[r2SCAN+SOC] trigonal La₂RhPtP₂ [P3m1, No. 156], neutral Rh-on-P antisite defect (next to 3 Rh), 54-atom cell, from the pure elements (remark: doubtful: it includes the strain energy of another functional's geometry): formation energy = 2.9 eV
[MACE-MPA-0 (machine-learned potential)] monoclinic SrPbCdO₂Cl₂ [Cm, No. 8], neutral Cd monovacancy, 28-atom cell, from the pure elements: formation energy = 3.2 eV
[HSE06] monoclinic Cu₅AsSe₆ [C2/m, No. 12], neutral Se monovacancy (site 2 of 2), 36-atom cell, from the pure elements (remark: doubtful: it includes the strain energy of another functional's geometry): formation energy = 0.2 eV
[r²SCAN] tetragonal CaPt₂ZnSi [P4/nmm, No. 129], neutral Ca monovacancy, 30-atom cell, from the pure elements: formation energy = 3.4 eV
[MS-PBEl] cubic NaLuRuH₆ [F4̄3m, No. 216], neutral Na monovacancy, 36-atom cell, from the pure elements: formation energy = 3.5 eV
[PBEsol] Co3NiSi8 [C2/m], neutral Co-on-Si antisite (site 4 of 4), 36-atom cell, from the pure elements: formation energy = 1.3 eV
[r2SCAN+D3(BJ)-ATM] YScPd [P31m], neutral Pd vacancy (9-fold site), 27-atom cell, from the pure elements: formation energy = 3.4 eV
[r2SCAN+rVV10] hexagonal WO₃ [P6₃/mcm, No. 193], neutral W monovacancy, 24-atom cell, O-rich: formation energy = 4.3 eV
[r²SCAN] monoclinic TaW₃Se₅Te₃ [Pm, No. 6], neutral Te monovacancy (next to 3 W), 24-atom cell, from the pure elements (remark: doubtful: it includes the strain energy of another functional's geometry): formation energy = 2.8 eV
[LAK] monoclinic CsMgAgSe₂ [C2/m, No. 12], neutral Mg monovacancy, 30-atom cell, from the pure elements (remark: doubtful: it includes the strain energy of another functional's geometry): formation energy = 4.2 eV
[r²SCAN] trigonal NiAu₂Sb₆ [P3̄1m, No. 162], neutral Au monovacancy, 27-atom cell, from the pure elements: formation energy = 0.8 eV
[LDA] monoclinic Sc₄CoSb [C2/c, No. 15], neutral Sb-on-Sc antisite defect (13-fold site), 24-atom cell, from the pure elements (remark: doubtful: it includes the strain energy of another functional's geometry): formation energy = -1.8 eV
[r²SCAN] tetragonal CaPdAlSi₂ [I4̄m2, No. 119], neutral Si monovacancy, 45-atom cell, from the pure elements: formation energy = 1.3 eV
[r2SCAN+rVV10] Ru2NiCuAl2 [P4mm], neutral Ni-on-Al antisite (8-fold site), 24-atom cell, from the pure elements: formation energy = 1.8 eV
[r2SCAN+SOC] Hf5Pt3 [I4/mcm], neutral Pt vacancy (8-fold site), 32-atom cell, Hf-rich (remark: doubtful: it includes the strain energy of another functional's geometry): formation energy = 2.5 eV
[LDA] monoclinic NiCu₃ [C2/m, No. 12], neutral Cu monovacancy (site 1 of 3), 32-atom cell, Ni-rich (remark: doubtful: it includes the strain energy of another functional's geometry): formation energy = 1.8 eV